First-principles data

r2SCAN run on amorphous In-Zn oxide (In:Zn = 1:5), O atom (neighbours Zn at 1.88 Å (which has 3 O), Zn at 1.90 Å (4 O), Zn at 1.92 Å (4 O); 3.35 Å from the defect) at an O vacancy (charge 0; the missing O was bonded to 4 Zn; nearest metals Zn at 1.6 Å, Zn at 1.7 Å, Zn at 1.8 Å, Zn at 2.0 Å and Zn at 3.4 Å) (remark: such values missed their lab check; a learned potential made the glass) finished: quadrupole coupling C_Q of ¹⁷O = 4.17 MHz, field-gradient asymmetry η = 0.22
r2SCAN on HSE06 geometries run on θ-Al2O3 (C2/m), Ga on Al's site next to Si on Al's site, charge 0, spin 1/2, on the Al site with 4 O at a mean 1.77 Å and the Al site with 4 O at a mean 1.77 Å, about C1 symmetry (remark: this charge is never the stable one) finished: net spin on all the Al atoms = 0.05 electrons, net spin on all the Ga atoms = 0.24 electrons, net spin on all the O atoms = 0.46 electrons, net spin on all the Si atoms = 0.25 electrons